- Si dangling bond (backed by two C and one N) with an added Br near the nitrided SiO2/4H-SiC(11-20) interface, 0.7 Å into the 4H-SiC from interface 2: r2SCAN (remark: one site in one model; the site was built around H, so may be tight; a lower structure may be missing; not checked against measurements) passivation reaction energy referenced to Br2 molecules, with the Fermi level at midgap of 4H-SiC (negative = exothermic) -1.76 eV, energy of passivation by HBr with release of 1/2 H2 (exothermic if negative), Fermi level at mid-gap of 4H-SiC -1.23 eV